Simulation summary

ordered In0.5Ga0.5As, In knock-on, CuAu-ordered zinc blende structure, bonded to 4 As, 144-atom cell at 0 K, kicked about 3° off [100], 56° from pointing at a bonded neighbour, on a line that passes 1.9 Å from the As atom 4.5 Å ahead; r2SCAN molecular dynamics; maximum PKA displacement at a recoil energy of 18.8 eV: 5.93 angstrom; maximum PKA displacement at a recoil energy of 20.6 eV: 6.24 angstrom